[transition-state theory on HSE06-D3(BJ)//r2SCAN+rVV10] amorphous SiO2 surface bearing 4.1 OH groups per nm², reaction O-H* + HfCl4 → O-HfCl3* + HCl at a full inhibitor layer of butyltrihydroxysilane (bound by Si(nBu)(OH)3 + H* → SiC4H11O2* + H2O; 2.8 per nm²), 1.45 nm² cell, gas at 10 Pa (remark: not checked against measurements; one patch of a glass that a learned potential made; the slab has a lower form; with estimated vibrations): log10 of the net rate per site in s⁻¹, ignoring competing reactions (150 °C) = -1.6, log10 of the net rate per site in s⁻¹, ignoring competing reactions (250 °C) = 1.1, log10 of the net rate per site in s⁻¹, ignoring competing reactions (350 °C) = 2.5
[transition-state theory on ωB97M-V//r2SCAN+rVV10] amorphous HfO2 surface bearing 6.7 OH groups per nm², reaction O-H* + Hf(NMe2)4 → O-Hf(NMe2)3* + HNMe2 (Hf(NMe2)4 = tetrakis(dimethylamido)hafnium) at a full inhibitor layer of trichloro(propyl)silane (bound by Si(nPr)Cl3 + H* → SiC3H7Cl2* + HCl; 2.5 per nm²), 1.19 nm² cell, gas at 10 Pa (remark: not checked against measurements; a higher saddle may lie on the way; a surface atom is drawn up, over an unknown barrier; an unconfirmed saddle; one patch of a glass that a learned potential made; other bonds change too; the separated products may be too high; with estimated vibrations): log10 of the net rate per site in s⁻¹, ignoring competing reactions (150 °C) = -15.8, log10 of the net rate per site in s⁻¹, ignoring competing reactions (250 °C) = -14.0, log10 of the net rate per site in s⁻¹, ignoring competing reactions (350 °C) = -12.8
[transition-state theory on optB88-vdW//r2SCAN+rVV10] amorphous Al2O3 surface bearing 7.2 OH groups per nm², reaction O-[C3H9Si]* + MoOF4 → O-MoOF3* + [C3H9Si]F at a full inhibitor layer of (dimethylamino)trimethylsilane (bound by SiMe3(NMe2) + H* → SiC3H9* + C2H7N; 2.7 per nm²), 1.11 nm² cell, gas at 10 Pa (remark: not checked against measurements; an unconfirmed saddle; one patch of a glass that a learned potential made; the slab has a lower form; with estimated vibrations): log10 of the net rate per site in s⁻¹, ignoring competing reactions (250 °C) = -4.2, log10 of the net rate per site in s⁻¹, ignoring competing reactions (400 °C) = -3.5, log10 of the net rate per site in s⁻¹, ignoring competing reactions (550 °C) = -3.1
[transition-state theory on rev-vdW-DF2//r2SCAN+rVV10] amorphous Si3N4 with 4.3 NH2 and 4.3 NH per nm², reaction [C5H7O2]* + Ru(chd)(CO)3 → [C5H7O2]Ru(chd)(CO)2* + CO (Ru(chd)(CO)3 = tricarbonyl(1,3-cyclohexadiene)ruthenium) at a full inhibitor layer of acetylacetone (enol) (bound by Hacac + NH2* → C5H7O2* + NH3; 3.4 per nm²), 1.16 nm² cell, gas at 10 Pa (remark: not checked against measurements; its edge-sharing tetrahedra may be unusually reactive; no saddle was found; one patch of a glass that a learned potential made; the products lie above the transition state; the slab has a lower form; with estimated vibrations): log10 of the net rate per site in s⁻¹, ignoring competing reactions (150 °C) = -9.6, log10 of the net rate per site in s⁻¹, ignoring competing reactions (250 °C) = -7.8, log10 of the net rate per site in s⁻¹, ignoring competing reactions (350 °C) = -6.6
[transition-state theory on r2SCAN+rVV10] bare W(110), reaction [C4H7O]* + Hf(MeCp)2Me(OMe) → Me* + [C4H7O]Hf(MeCp)2(OMe)* (Hf(MeCp)2Me(OMe) = methoxo(methyl)bis(methylcyclopentadienyl)hafnium) at a full inhibitor layer of butanal (bound by butanal → C4H7O* + ½ H2; 4.0 per nm²), 1.48 nm² cell, gas at 10 Pa (remark: not checked against measurements; a product has no bond to the surface, and might desorb; from a constrained structure, not a true saddle; with estimated vibrations): log10 of the net rate per site in s⁻¹, ignoring competing reactions (150 °C) = -24.0, log10 of the net rate per site in s⁻¹, ignoring competing reactions (250 °C) = -20.4, log10 of the net rate per site in s⁻¹, ignoring competing reactions (350 °C) = -18.0
[transition-state theory on optB88-vdW//r2SCAN+rVV10] amorphous Ta2O5 surface bearing 4.7 OH groups per nm², reaction [C2H3O2]* + MoO2Cl2 → Cl* + [C2H3O2]MoO2Cl* at a full inhibitor layer of acetic acid (bound by AcOH + OH* → C2H3O2* + H2O; 3.9 per nm²), 1.27 nm² cell, gas at 10 Pa (remark: not checked against measurements; a lower path may exist; from a constrained structure, not a true saddle; in the adsorbed product the ligand only bridges to the surface; one patch of a glass that a learned potential made; the product can fall back, so it assumes a further step that takes 1 s; the reference layer relaxed to a lower form; the slab has a lower form; the top may be a constrained point on the way into the layer; with estimated vibrations): log10 of the net rate per site in s⁻¹, ignoring competing reactions (250 °C) = -7.3, log10 of the net rate per site in s⁻¹, ignoring competing reactions (400 °C) = -9.0, log10 of the net rate per site in s⁻¹, ignoring competing reactions (550 °C) = -10.1
[transition-state theory on optB88-vdW//r2SCAN+rVV10] bare Cu(111) slab, reaction [CH2S]H* + RuO4 → [CH2S]ORuO2(OH)* at a full inhibitor layer of methanethiol (bound by MeSH → CH3S* + ½ H2; 6.1 per nm²), 1.48 nm² cell, gas at 10 Pa (remark: not checked against measurements; the adsorbed precursor is ionized, so this holds only at about one per cell; with estimated vibrations): log10 of the net rate per site in s⁻¹, ignoring competing reactions (150 °C) = -2.1, log10 of the net rate per site in s⁻¹, ignoring competing reactions (250 °C) = -1.6, log10 of the net rate per site in s⁻¹, ignoring competing reactions (350 °C) = -2.2
[transition-state theory on rev-vdW-DF2//r2SCAN+rVV10] bare Mo(110), reaction hexyne → C6H9* + H* (by C-H scission; hexyne = 3-hexyne), 1.12 nm² cell, gas at 10 Pa (remark: this method missed its lab check on sticking probabilities; assumes that the H is carried off): log10 of the net rate per site in s⁻¹, ignoring competing reactions (150 °C) = 4.5, log10 of the net rate per site in s⁻¹, ignoring competing reactions (250 °C) = 4.4, log10 of the net rate per site in s⁻¹, ignoring competing reactions (350 °C) = 4.4, log10 of the net rate per site in s⁻¹, ignoring competing reactions (450 °C) = 4.3
[transition-state theory on rev-vdW-DF2//r2SCAN+rVV10] bare Ru(0001), reaction Ta(NMe2)5 → C10H29N5Ta* + H* (by C-H scission; Ta(NMe2)5 = pentakis(dimethylamido)tantalum) at a full inhibitor layer of acetylacetone (enol) (bound by Hacac → C5H7O2* + ½ H2; 2.5 per nm²), less one molecule per cell,, 1.57 nm² cell, gas at 10 Pa (remark: not checked against measurements; a product has no bond to the surface, and might desorb; assumes that the H is carried off; with estimated vibrations): log10 of the net rate per site in s⁻¹, ignoring competing reactions (150 °C) = -3.4, log10 of the net rate per site in s⁻¹, ignoring competing reactions (250 °C) = -4.0, log10 of the net rate per site in s⁻¹, ignoring competing reactions (350 °C) = -4.3
[transition-state theory on r2SCAN+rVV10] pristine TiN(100), reaction RuO4 → RuO3* + O* at a full inhibitor layer of isopropanol (bound by iPrOH → C3H7O* + ½ H2; 5.0 per nm²), less one molecule per cell,, 1.78 nm² cell, gas at 10 Pa (remark: not checked against measurements; from a constrained structure, not a true saddle; its electronic state is in doubt; other bonds change too; with estimated vibrations): log10 of the net rate per site in s⁻¹, ignoring competing reactions (150 °C) = 4.3, log10 of the net rate per site in s⁻¹, ignoring competing reactions (250 °C) = 4.3, log10 of the net rate per site in s⁻¹, ignoring competing reactions (350 °C) = 4.2
[transition-state theory on optB88-vdW//r2SCAN+rVV10] Cl/Si0.5Ge0.5(100)-(2×1) (two Cl per dimer, one on each atom), reaction PCl3 → PCl2* + Cl* (opening one of the surface's Si-Ge bonds), 1.22 nm² cell, gas at 10 Pa (remark: r2SCAN+rVV10 missed its lab check on sticking probabilities; one random arrangement of the alloy; the product can fall back, so it assumes a further step that takes 1 s): log10 of the net rate per site in s⁻¹, ignoring competing reactions (150 °C) = -20.0, log10 of the net rate per site in s⁻¹, ignoring competing reactions (250 °C) = -18.6, log10 of the net rate per site in s⁻¹, ignoring competing reactions (350 °C) = -17.7, log10 of the net rate per site in s⁻¹, ignoring competing reactions (450 °C) = -17.1